{"formula": "AgLi2LaP2", "sg": "P-3m1", "case": "-1.5% uniaxial strain along [0001]", "xc": "GW (G0W0@r2SCAN)", "theoretical direct band gap [eV]": 0.700}
{"formula": "AsTeBr", "sg": "P63mc", "case": "at the lattice parameters of AsSeBr", "xc": "DD-PBE0", "theoretical direct band gap [eV]": 1.178}